crystal; symmetry; case; method; remark; result
Ag₈Sb; I4/mmm, No. 139; -; HSE06 hybrid DFT; -; calculated band gap 0.00 eV
SnAl4O7; Pmn21; S substituting for O (site 4 of 4), 1 in 28; AM05; doubtful: it includes the strain energy of another functional's geometry; substitution energy 3.87 eV
MoCa₂O₅; C2, No. 5; -; LAK; doubtful: it includes the strain energy of another functional's geometry; formation energy -2.87 eV per atom
NbZrN₂; P6₃mc, No. 186; hafnium replacing zirconium, doped with 12.5% hafnium; HSE06 hybrid DFT; doubtful: the cells may differ in a second way, such as a distortion that only some of them made, so their differences needn't come from the stated change; density of states within about 0.4 eV of the Fermi level 0.276 states/eV per atom
cristobalite-type germanium(IV) oxide; P4₁2₁2, No. 92; -; r2SCAN meta-GGA; -; mean electron effective mass 0.44 electron masses
Sn₃GeSi₂(010) slab; Cm, No. 8; H-passivated thin film, t = 4.2 Å; DFT-LDA; -; ionization potential 4.94 eV
Pt₂Pd₄HfSc; P-4m2, No. 115; -; DFT (PBEsol); -; volume 15.4 Å³ per atom
Zn₅Cu₆Ge; P2/m, No. 10; neutral copper vacancy (next to 4 Cu, 1 Ge and 7 Zn), 24-atom cell, μi = μi(pure element); r2SCAN meta-GGA; -; formation energy 0.47 eV
CoMn₃Si₄; R3, No. 146; -; r2SCAN+rVV10; -; "density of states within about 0.4 eV of the Fermi level 0.483 states/eV per atom; spin polarisation near the Fermi level -48.90 %; largest spin moment on one atom 2.167 μB"
IrMgP(100) slab; Pnma, No. 62; 9.5 Å thick film; r2SCAN meta-GGA; -; density of states within about 0.2 eV of the Fermi level 0.348 states/eV per atom
SrAuZn3; I4mm; (100) surface, 4.3 Å film; vdW-DF3-opt1; doubtful: it includes the strain energy of another functional's geometry; surface energy 0.94 J/m²
Cr₄GeSe₈; F-43m, No. 216; neutral selenium vacancy (3-fold site), 26-atom supercell; r2SCAN meta-GGA; -; "density of states within about 0.4 eV of the Fermi level 0.179 states/eV per atom; spin polarisation near the Fermi level 40.02 %; net spin moment of the cell 24.31 μB; largest spin moment on one atom 3.247 μB"